* CsPbBr2Cl (space group P4/mmm, No. 123): HSE03 calculated E_gap 2.31 eV; vs experimental value: CsPbBr2Cl (phase not stated): band gap = 2.57 eV (polycrystal)